gallium antimonide (F-43m, cubic), Ga recoil, PKA coordinated by 4 Sb, 144-atom supercell, 0 K, recoil about 3° off [110] and 38° from the direction to a bonded neighbor, impact parameter 0.2 Å with the Ga atom 4.3 Å ahead, single trajectory, PKA energy 8.29 eV by RPBE on r²SCAN geometries (remark: not checked against measurements) => stored energy of the relaxed damage 3.13 eV
the reaction HCOOH* → HCOO* + H* on Mo(321) precovered with 3.0 (CH3)3CN per nm², 1.67 nm² cell by harmonic transition-state theory on r²SCAN+rVV10//rev-vdW-DF2 (remark: the same calculation in rev-vdW-DF2 missed its lab check on clean surfaces' barriers; the layer rearranges into a higher form than its reference, and a lower one may exist; the layer has a lower arrangement that the search missed; counts from the reactant's rearranged layer; the search may have missed a lower arrangement of the layer) => log10 of the site-normalized backward rate constant in s⁻¹ at unit coverages, 300 °C -5.8
slab of hexagonal wurtzite Al0.67Sc0.33N(0001) in contact on both sides with the (0001) surface of short-circuited ruthenium electrodes, 8 cation planes thick, ordered alloy with zigzag chains of the rarer cation, hcp Ru strained to fit the film, abrupt single-domain model, with 1 N added for each outermost cation at its top interface, polarized toward the top interface, planes counted from the interface that the polarization points away from by r²SCAN+rVV10 (remark: not checked against measurements) => local density of states at the Fermi energy in cation plane 7 0.0017 per eV per cation, local density of states at the Fermi energy in cation plane 8 0.011 per eV per cation
monoclinic ZrO2 (P21/c), C on O's site, on the O site with 4 Zr neighbours at a mean 2.21 Å, net spin 0 μB at charge 0 and 1 μB at charge -1, in a metastable form at charge 0 by HSE06 hybrid DFT (remark: one charge is never the lowest (negative U); a lower electronic state was found; the carrier changes its orbital on the way; one vibration describes it poorly; from an extrapolated curve; such barriers missed their lab check, and real ones can be far lower) => classical electron trapping barrier from configuration-coordinate potential energy curves, defect charge 0 before capture 0.16 eV
amorphous Ta2O5 network, reaction Ta-O + HBr → Ta-Br + H-O of one molecule with one Ta-O bond, one bond chosen for a low-lying TS, d(Ta–O) = 2.01 Å, ∠Ta–O–Ta = 100° and 141° from this bond, 5 O on the attacked Ta, 3 Ta on the leaving O by rev-vdW-DF2 on r²SCAN+rVV10 geometries (remark: barely checked against measurements; a learned potential made the glass; probably about 0.2 eV too low, to judge by coupled cluster on molecules; the search is unsure in glasses with a metal; the attacked bond doesn't fully break) => transition-state energy relative to the gas-phase molecule and pristine glass 0.72 eV, transition-state energy above the molecule's lowest state beside the bond 0.32 eV
single Au atom adsorbed at the B step edge (triangular microfacet) of Rh(111) by transition-state theory on r²SCAN+rVV10 with PBEsol's prefactor (remark: this method missed its lab check on barriers; the slab's magnetism may be an artefact; only a scale, as the barrier is under 3 kT) => rate constant k(400 °C) per path for terrace hops 1.1e+11 s⁻¹
substitutional W on the Ni site at the NiAl(110)/Ru(0001) coincidence interface, areal solute density 1/0.93 nm⁻², commensurate 8:15 surface cells, θ = 30°, ε(Ru) = -0.2%, -2.2% by RPBE (remark: not checked against measurements; an idealized interface, with no sites tried inside the Ru) => segregation energy at the most stable site, relative to a substitutional site in bulk NiAl (negative = favorable segregation) -0.83 eV
gallium nitride, Zn on the Ga site neighboring F on the N site, charge 0, spin 1/2, about C1 symmetry, nucleus: Ga with 4 N at 1.94 to 1.95 Å, 3.15 Å from the atom with the most spin by PBEsol on HSE06 geometries (remark: this charge is never the stable one) => ⁶⁹Ga quadrupolar coupling constant C_Q 2.08 MHz, atomic spin population (Voronoi partitioning) 0.010 electrons
aqueous cleavage of the Si-O bond of Si(CH3)2-O in the ring Si(CH3)2O(SiH2O)3 (a cluster model of a low-k organosilicate) by HF with H3O⁺, explicit solvation by 3 extra waters, 1 molar etchant in preassociated form, direct channel, not via an adduct by r²SCAN-D4/SMD//B3LYP-D4 (remark: this method missed its lab check) => relative Gibbs energy of the pre-reactive complex (25 °C, separated reactants as zero) 32.8 kJ/mol, G_rel of the TS (Si–F formation + Si–O scission + 3 H transfers, 25 °C, zero at isolated reactants) 88.3 kJ/mol, relative Gibbs energy of the post-reaction complex (25 °C, separated reactants as zero) 16.6 kJ/mol
sulfur adatom on a single layer of InSe in vacuum, with no substrate by rev-vdW-DF2 (remark: not checked against measurements) => neutral defect formation energy (α-sulfur reference) 1.09 eV
the second transition state in the aqueous cleavage of the Mo-O bond of MoO2(OH)-OMoO2OH (a cluster model of MoO3) by F⁻, no further explicit waters, etchant at 1 mol/L, a path on which the metal first binds the new group; at this point: Mo-O breaks by ωB97M-V/SMD//B3LYP-D4 (remark: the vibrations don't confirm a saddle) => WBI of the Mo–O bond to the leaving group 0.04, partial charge on the central Mo from IAO population analysis 1.98 e, IAO partial charge of the leaving oxygen atom -0.76 e
non-crystalline In–Ga–Zn oxide with [In]:[Ga]:[Zn] = 2:1:1, O atom (of a hydroxyl; neighbours In at 2.08 Å (which has 6 O), In at 2.29 Å (6 O), In at 2.51 Å (7 O); H at 0.982 Å; 0.98 Å from the defect) at interstitial H (charge +1; as a hydroxyl; nearest metals Zn at 2.5 Å, In at 2.5 Å, Ga at 2.7 Å, In at 2.7 Å and In at 2.9 Å), broadening of 1 eV, energy axis shifted so the ZnO peak matches experiment by r²SCAN with a full core hole (remark: not checked against measurements; a learned potential made the glass; includes a lasting rearrangement of the glass) => O K-edge absorption intensity at the top of peak 1 of 2 (as a cross section) 0.77 Mb, O K-edge absorption cross section at the 2nd of 2 peaks 1.20 Mb
the reaction Al(CH3CH(CH2)CH3)3* → Al(CH3CH(CH2)CH3)2* + CH3CH(CH2)CH3* on Al-terminated RuAl(100) precovered with 1.9 Me-amd per nm², 1.61 nm² cell, Me-amd: N,N'-dimethylacetamidinate by rev-vdW-DF2 (remark: this method missed its lab check on clean surfaces' barriers; the barrier may be far too high, as the path may not begin at the reactant's lowest pose; the saddle has no imaginary mode on a rigid slab; any barrier to entering the layer is left out) => TS energy vs. gas-phase reactant -0.74 eV
reaction Al(hfac)Cl* → AlCl* + hfac* on Al/Cu-terminated θ-CuAl2(101), hfac: hexafluoroacetylacetonate by RPBE//rev-vdW-DF2 (remark: the saddle has no imaginary mode on a rigid slab) => activation energy from the adsorbed reactant 1.39 eV
non-crystalline In–Ga–Zn oxide with [In]:[Ga]:[Zn] = 1:4:1, O atom (bonded to 2 Ga and 1 Zn; 3.29 Å from the defect) at interstitial H (charge -1; as H on metal; nearest metals Zn at 1.6 Å, Ga at 1.8 Å, Ga at 2.4 Å, Ga at 2.8 Å and Ga at 2.9 Å) by HSE06 on r²SCAN geometries (remark: such values missed their lab check; a learned potential made the glass; usually not the lowest form at this charge; includes a lasting rearrangement of the glass) => ¹⁷O quadrupole coupling C_Q (eQV_zz/h) 2.13 MHz
fully passivated Ge(100)-2×1 with one SH on each dimer atom along one side of the row and one H on each along the other, band of the torsion of SH bonded to Ge (one mode per cell) at the reacting site after the step S-H* + Hf(NMe2)4 → S-Hf(NMe2)3* + HNMe2, A_cell = 1.3 nm² by rev-vdW-DF2 (remark: the product may have lower forms) => harmonic vibrational wavenumber ν̃ 361 cm^-1
bare (0001)-oriented ruthenium surface, C atom (bonded to N and 3 C; one of 2 alike) of intact adsorbed SiH2(NHtBu)2, θ = 0.63 nm⁻² by RPBE ΔSCF on r²SCAN+rVV10 geometries (remark: not checked against measurements; at best metastable, as a reacted form is lower) => core-level C 1s binding-energy shift (relative to C bonded to N and 3 C in gaseous SiH2(NHtBu)2, after adding the adsorbate-free surface's work function) -0.64 eV
Ga-doped antipolar orthorhombic Pbca ZrO2 with 6.25% Ga on the cation sites and 1.56% charge-compensating O vacancies on the O sites, +3% biaxial strain relative to the polar phase's (111) plane, lowest-energy orientation for this phase, one Zr30Ga2O63 SQS cell by r²SCAN+rVV10 (remark: not checked against measurements; the polar phase is strongly distorted) => total energy relative to the ferroelectric orthorhombic (Pca2_1) film 25.5 meV per formula unit
In-Zn-O in the amorphous phase (In:Zn at. ratio 1:2), In atom (bonded to 5 O at 2.07 to 2.17 Å), defect-free, melt-quenched sample 3 by r2SCAN meta-GGA (remark: such values missed their lab check, which had only other elements; a learned potential made the glass) => ¹¹⁵In C_Q 120 MHz, quadrupolar asymmetry parameter η_Q 0.48
H3O⁺-mediated Si–C bond hydrolysis in Si(CH3)(OH)2–CH3 (low-k SiCOH cluster model) in aqueous solution, microsolvated by 3 additional H2O, c(etchant) = 1 mol/L, dissociative path by ωB97M-V/SMD//B3LYP-D4 (remark: this method missed its lab check; the change with temperature is unreliable; probably too high, as the hydronium must stay beside the bond) => effective activation Gibbs energy at 80 °C (maximum rise above the lowest preceding minimum, reactants included) 172.8 kJ/mol, decadic logarithm of the Eyring–Polanyi rate per bond in s⁻¹ at 80 °C with etchant at 1 mol dm⁻³ -12.7, effective activation Gibbs energy at 160 °C (maximum rise above the lowest preceding minimum, reactants included) 188.6 kJ/mol, decadic logarithm of the Eyring–Polanyi rate per bond in s⁻¹ at 160 °C with etchant at 1 mol dm⁻³ -9.8
Ta(CH3)3Cl2 on Al-terminated Al3Ta(110) with 7.2 preadsorbed CH3 per nm², lateral cell area: 1.4 nm² by RPBE//rev-vdW-DF2 (remark: the same calculation in rev-vdW-DF2 missed its lab check on clean surfaces; the layer has a lower arrangement that the search missed) => surface binding energy of the adsorbate, E_b (negative if bound) 0.29 eV
Ga-Zn-O in the amorphous phase (Ga:Zn at. ratio 1:5), O atom (neighbours Zn at 1.94 Å (which has 4 O), Zn at 1.96 Å (3 O), Zn at 1.99 Å (4 O), Zn at 1.99 Å (4 O); 2.91 Å from the defect) at an O vacancy holding one H (charge 0; as H on metal; the missing O was bonded to 4 Zn; nearest metals Zn at 2.0 Å, Zn at 2.0 Å, Zn at 2.1 Å, Zn at 2.3 Å and Zn at 3.5 Å) by LAK on r²SCAN geometries (remark: a learned potential made the glass; it may ionize in a larger cell; this form is never the stable one in HSE06) => s-projected atomic spin population (PAW sphere) 0.006 electrons, l = 1 projected spin population in the atom's PAW augmentation sphere 0.034 electrons
rhombohedral lanthanum aluminate (R-3c, rhombohedral), Rh on the Al site by HSE06 hybrid DFT => lowest thermodynamically stable charge state -2 e
SiO2 on the polar faces of GaN, O atom (bonded to 1 Si at 1.59 Å and 1 Ga at 1.80 Å with an angle of 126°; 4.1 Å from the defect's centre; 0.9 Å into the amorphous SiO2 from the interface at the Ga face (0001) of GaN) at an N vacancy with added O (charge 0; spin moment 1 μB; 1.4 Å into the GaN from the interface at the Ga face (0001) of GaN) in a stack by r²SCAN ΔSCF on HSE06 geometries (remark: atoms' shifts narrowly missed their lab check; one small model of the interface; the mean of any spin-split line) => O 1s CLS vs. the same atom with the defect absent -0.87 eV